Simulation summary

- Ta5TiC6 (Cmmm): r2SCAN meta-GGA (remark: doubtful) mean density of states in a window of roughly ±0.4 eV centred on E_F 0.290 states/eV per atom
- Sn2GeC (P-4m2): r²SCAN+rVV10 mean density of states in a window of roughly ±0.4 eV centred on E_F 0.167 states/eV per atom
- fcc Cu, neutral N interstitial, 27-site supercell: r2SCAN meta-GGA mean density of states in a window of roughly ±0.4 eV centred on E_F 0.303 states/eV per atom
- CoPtSi2 (Pmc2_1): PW91 mean density of states in a window of roughly ±0.4 eV centred on E_F 0.262 states/eV per atom
- ordered Zn0.25Cd0.75O (Pm-3m): PBE+D3(BJ) (remark: doubtful) mean density of states in a window of roughly ±0.4 eV centred on E_F 0.049 states/eV per atom
- ordered Hf0.25Ti0.75N (R-3m), Sn at the Ti position (site 2 of 2), on 1 of 12 sublattice sites: DFT (PBE) mean density of states in a window of roughly ±0.4 eV centred on E_F 0.428 states/eV per atom
- pyrite-type PdAs2, neutral O interstitial, 24-site supercell: DFT (PBE) mean density of states in a window of roughly ±0.4 eV centred on E_F 0.249 states/eV per atom
- rock-salt HfC (Fm-3m): DFT (PBEsol) mean density of states in a window of roughly ±0.4 eV centred on E_F 0.143 states/eV per atom
- Hf2Zr2NbN5 (R3m), Ti at the Zr position (site 2 of 2), with 25% titanium: DFT (PBE) mean density of states in a window of roughly ±0.4 eV centred on E_F 0.354 states/eV per atom
- Pd (Fm-3m), neutral N interstitial, 27-site supercell: DFT (PBE) (remark: doubtful) mean density of states in a window of roughly ±0.4 eV centred on E_F 1.401 states/eV per atom
- RuAl (P4/mmm), at a (001) biaxial strain of +3%: DFT (PBEsol) mean density of states in a window of roughly ±0.4 eV centred on E_F 0.757 states/eV per atom
- TiMo3N4 (P-3m1), S substituting for N (next to 3 Mo and 3 Ti), 6.25% S: DFT-LDA mean density of states in a window of roughly ±0.4 eV centred on E_F 0.397 states/eV per atom
- RuIr3Ni2Si3 (P3m1): DFT-LDA mean density of states in a window of roughly ±0.4 eV centred on E_F 0.686 states/eV per atom
- CaPd5 (P6/mmm), Na at the Ca position, +1.6% biaxial strain in the (0001) plane, 1/6 doping: r2SCAN meta-GGA mean density of states in a window of roughly ±0.4 eV centred on E_F 0.787 states/eV per atom
- TiHfCN (Pm), Cl at the C position (site 3 of 4), with 25% chlorine: r2SCAN meta-GGA mean density of states in a window of roughly ±0.4 eV centred on E_F 0.354 states/eV per atom
- NbWSe2Te2 (P3m1), As substituting for Se (next to 3 Nb), 25% As: r2SCAN meta-GGA (remark: doubtful: the average over energy may be far from the value at the Fermi level itself, and can even change the other way) mean density of states in a window of roughly ±0.4 eV centred on E_F 0.427 states/eV per atom
- Ge4Si3C3 (Cm), As substituting for Ge (site 3 of 4), 1 in 12: DFT (PBEsol) mean density of states in a window of roughly ±0.4 eV centred on E_F 0.214 states/eV per atom
- Zr3TiN2 (Amm2), Sc substituting for Zr (site 2 of 2), 1 in 12: DFT (PBE) mean density of states in a window of roughly ±0.4 eV centred on E_F 0.557 states/eV per atom
- ZnSiSb2 (P3m1): DFT (PBE) mean density of states in a window of roughly ±0.4 eV centred on E_F 0.297 states/eV per atom
- ordered NiGe0.25Si0.75 (R3), Fe at the Ni position (next to 1 Ge, 6 Ni and 6 Si), with 6.25% iron: r2SCAN meta-GGA mean density of states in a window of roughly ±0.4 eV centred on E_F 0.350 states/eV per atom
- PtNiSi (P3m1): DFT (PBE) mean density of states in a window of roughly ±0.4 eV centred on E_F 0.362 states/eV per atom
- WN (P6_3mc): r2SCAN meta-GGA mean density of states in a window of roughly ±0.4 eV centred on E_F 0.636 states/eV per atom
- ordered Zn0.75Cd0.25O (Pm-3m): DFT (PBEsol) mean density of states in a window of roughly ±0.4 eV centred on E_F 0.032 states/eV per atom, Voigt–Reuss–Hill shear modulus 60.22 GPa, Hill Young's modulus E_H 161.9 GPa, maximum phonon frequency at Γ (simulation cell) 538.0 cm^-1, Poisson's ratio (Hill) 0.344, v_L (polycrystal) 5.933 km/s
- VW2NbS8 (Pmm2), neutral V-on-W antisite (site 2 of 2), 24-atom cell: DFT (PBE) mean density of states in a window of roughly ±0.4 eV centred on E_F 0.412 states/eV per atom, spin polarisation near the Fermi level -11.23 %, net spin magnetisation per cell 2.76 μB, maximum site-projected spin moment 1.050 μB
- Sn4Si4C5Ge3 (Pm), neutral Ge-on-Si antisite (site 2 of 4), 32-site supercell: DFT (PBEsol) mean density of states in a window of roughly ±0.4 eV centred on E_F 0.156 states/eV per atom
- CoSnO3 (R3c): DFT (PBE) (remark: not the ground state; doubtful: the average over energy may be far from the value at the Fermi level itself, and can even change the other way) mean density of states in a window of roughly ±0.4 eV centred on E_F 0.338 states/eV per atom, spin polarisation near the Fermi level -91.01 %
- Ta2NbC3 (P-3m1): r²SCAN+SOC mean density of states in a window of roughly ±0.4 eV centred on E_F 0.308 states/eV per atom
- VZn3 (Pm-3m): DFT-LDA mean density of states in a window of roughly ±0.4 eV centred on E_F 0.479 states/eV per atom
- Ti2GaAs3 (P-6m2), neutral Ga interstitial, 24-atom cell: MS2 (remark: doubtful: the cells may differ in a second way, such as a distortion that only some of them made, so their differences needn't come from the stated change) mean density of states in a window of roughly ±0.4 eV centred on E_F 0.455 states/eV per atom
- AuGaTe2 (P3m1), Zn at the Ga position, with 11.1% zinc: DFT-LDA mean density of states in a window of roughly ±0.4 eV centred on E_F 0.299 states/eV per atom
- FeCoPdNi (Pmmm): MS2 mean density of states in a window of roughly ±0.4 eV centred on E_F 0.429 states/eV per atom, spin polarisation near the Fermi level -32.95 %, maximum site-projected spin moment 3.034 μB
- Pd3BiSbSe2 (C2/m): r2SCAN meta-GGA mean density of states in a window of roughly ±0.4 eV centred on E_F 0.316 states/eV per atom